{"compound": "Cl₆Cu₂Ni", "space_group": "#12", "system": "(201) surface plane", "method": "r2SCAN+U", "surface formation energy [J/m²]": 0.1}